First-principles data

compound	method	separation between the metal and substrate slabs [Å]
Hf(0001) on a wurtzite-type BeO(11−20) substrate	r2SCAN+rVV10	2.11
Rh(001) on LaGaO3(120) (orthorhombic perovskite structure)	r2SCAN+rVV10	1.50